First-principles data

At the PBE level, In$_{2}$GeSiO$_{7}$ (space group Cm, #8) shows a calculated bandgap of 2.01 eV.
According to GFN1-xTB (tight binding), CSi5 (space group Amm2) has a cell volume per atom of 18.0 Å³/atom.
At the PET-OMat-S (machine-learned potential) level, PtYSb (space group F$\bar{4}$3m, #216) ((001) biaxial strain, ε = +1%) shows a strain energy of 2.551 meV atom⁻¹ and a mean in-plane stress (negative in compression) of 1.665 GPa.
According to vdW-DF2, SnZnFe$_{4}$W$_{2}$ (space group R$\bar{3}$m, #166) (spin polarization neglected) (remark: doubtful) has a density of states within about 0.4 eV of the Fermi energy of 0.959 states/eV per atom.
According to r2SCAN, CdZn$_{3}$S$_{2}$SeTe (space group Cm, #8) has a cell volume per atom of 23.9 Å³/atom.
According to PBEsol, Sn$_{3}$Si$_{7}$C$_{2}$ (space group P3m1, #156) (at 4 gigapascals) has a cell parameter a of 3.841 Å, a length of lattice vector c of 18.71 Å, a mass per unit volume of 4.005 g cm⁻³, a mean distance to the closest neighbouring atom of 2.224 Å, a d$_{min}$(Sn–first shell) of 2.106 Å and a maximum first-shell bond length around tin of 2.545 Å.
At the GW (G0W0 from PBE) level, AlInCu$_{2}$O$_{4}$ (space group P2/m, #10) shows a calculated bandgap of 2.08 eV.
According to HSE06@PBE, a 2D sheet of WSeTe (-1.2% in-plane biaxial strain) has a calculated minimum direct band gap of 1.852 eV.
At the PBEsol level, PbRb$_{2}$ClF$_{6}$ (space group Fm$\bar{3}$m, #225) shows a calculated bandgap of 0.00 eV.
At the LDA level, HfZrS4 (space group I41/a) (remark: doubtful: it includes the strain energy of another functional's geometry) shows a heat of formation of -1.50 eV atom⁻¹.
According to WC, IrRu$_{3}$ (space group Pmm2, #25) ((010) biaxial strain, ε = -0.75%) has a calculated bandgap of 0.00 eV.
According to PBEsol, tetragonal perovskite NbKO$_{3}$ (remark: doubtful) has a mean distance to the closest neighbouring atom of 2.082 Å and a shortest distance between niobium and a neighbouring atom of 1.837 Å.